First-principles data

Ac2SiBr2 (space group No. 164), ultrathin sheet, 3 layers by r2SCAN+D3(BJ) => VBM depth below vacuum 4.74 eV
CuNbTe2 (space group No. 11), (010) face, 7.5 Å film by r2SCAN+SOC => VBM depth below vacuum 4.68 eV